DFT results

TlAuAsCl (#156), under 3 GPa by rev-vdW-DF2 => volume 27.7 Å³/atom
TaSr2NaS6 (#225) by PW91 => theoretical band gap 0.00 eV
TbTe2 (P4/nmm), +1.5% biaxial strain in the (001) plane by DFT-PBEsol => theoretical band gap 0.00 eV
ZrTiO4 (#166), under 6 GPa by DFT-PBEsol => volume 9.7 Å³/atom
Pd2LiBi (Fm-3m) by DFT (r2SCAN) => density of states within about 0.4 eV of the Fermi level 0.401 states/eV per atom
Al4Br7 (#166) by DFT (LDA) (remark: doubtful) => electron effective mass 0.43 m_e
SnSi7C8 (#160), ε_biax = +0.5% in the (0001) plane by DFT-PBE => electron effective mass 0.44 m_e
orthorhombic NiGe, ε_biax = +1% in the (001) plane by DFT-PBEsol => longest distance from Ni to its first shell of neighbours 2.777 Å, strain normal to the (001) plane -1.165 %
InSc2N3 (#164), uniaxial strain ∥ [0001]: -2% by DFT (r2SCAN) => lattice constant a 3.245 Å, lattice constant c 7.664 Å, density 5.862 g/cm³, mean distance to the nearest neighbour 2.252 Å, shortest distance from Sc to its first shell of neighbours 2.235 Å, longest distance from Sc to its first shell of neighbours 2.264 Å
KCdMn2F7 (Imma) by PBE+U => largest spin moment on one atom 4.670 μB
MgCd2SnO4 (P3m1) by PBEsol+U => theoretical band gap 0.00 eV
NbTiCa2O6 (#123) by LAK (remark: doubtful: it includes the strain energy of another functional's geometry) => formation energy -3.26 eV/atom
FeNaO2 (#166), non-spin-polarized by DFT (LDA) => lattice constant a 2.877 Å, lattice constant c 15.01 Å, density 5.130 g/cm³, mean distance to the nearest neighbour 2.002 Å [measured: FeNaO2 (F5_1 type, R-3m): a = 3.03, c = 15.96 Å; FeNaO2 (phase not stated): density = 4.05 g/cm³]
Cu2Te (I41/amd) by RPBE => energy relative to the Fm-3m structure 42.33 meV/atom
β-NaS (#194), +3% (0001) biaxial strain, out-of-plane dimension fixed by DFT-PBEsol => theoretical band gap 1.26 eV
Ge2TeSe, sheet, εxx = +2%, other strain components zero, x ∥ shortest lattice vector by HSE06@PBE (remark: doubtful: the k-points may have missed a band edge, or a crossing of bands) => theoretical band gap 1.29 eV
MoTiN2 (#9), ε_biax = -1.5% in the (100) plane by PET-OMat-S (machine-learned potential) => volume 9.8 Å³/atom
PbBa (#63) by DFT-PBEsol => formation energy -0.62 eV/atom [measured: formation enthalpy = -36 kcal/mol, or -0.781 eV/atom (298 K)]
Sb2Te3, sheet by DFT-PBE => lattice constant a 4.312 Å, mean distance to the nearest neighbour 3.054 Å, height between the outermost atoms 7.409 Å
TaNbNi2Al4 (Cm), at 5 GPa by RPBE => theoretical band gap 0.00 eV
Ti4ZrHfN6 (#156) by DFT-PBE => volume 10.4 Å³/atom
RbGeI3 (#221) by DFT (r2SCAN) => shear modulus (Hill average) 11.99 GPa, Young's modulus (Hill average) 30.06 GPa, elastic constant C11 46.18 GPa, elastic constant C12 7.37 GPa, elastic constant C44 8.60 GPa
Pb4C3Ge (#215) by DFT (LDA) (remark: without LO-TO splitting) => highest zone-center phonon 499 cm-1
ZnCdGaAl3O8 (R3m), -0.75% biaxial strain in the (0001) plane by MACE-MPA-0 (machine-learned potential) => energy relative to the unstrained cell 1.206 meV/atom, mean in-plane stress, positive in tension -2.517 GPa